First-principles data

## hydroxylated monoclinic HfO<sub>2</sub>(-111) surface (2.3 terminal OH/nm², 2.3 bridging OH/nm²), Hf atom (in Cl3Hf; bonded to 3 Cl, and to 3 O of the surface) of the adsorbed product of the step O-H* + HfCl4 → O-HfCl3* + HCl, 0.76 nm⁻² coverage
HSE06 ΔSCF on r2SCAN+rVV10 geometries results
remark: its lab check passed, but had no case like this; the product may have lower forms; less sure for a transition metal in a compound
Hf 4f7/2 relative binding energy (substrate line set to zero): 0.68 eV

## (101) face of alpha-cristobalite SiO<sub>2</sub> carrying 4.9 hydroxyls per square nanometre as single silanols, Hf atom (in Cl3H2HfO3Ti; bonded to 3 O, and to 2 O of the surface) of the adsorbed product of the step Hf-O-H* + TiCl4 → Hf-O-TiCl3* + HCl (earlier: HfCl4 binds at O-H and loses Cl as HCl, then H2O replaces the grafted group's Cl with OH, releasing HCl (three times)), 0.61 nm⁻² coverage
PBEsol ΔSCF on r2SCAN+rVV10 geometries results
remark: not checked against measurements; the product may have lower forms; less sure for a transition metal in a compound
hafnium 4f7/2 core-electron binding energy shift (ΔCEBE) from Hf bonded to 4 Cl in gaseous HfCl<sub>4</sub>: -1.12 eV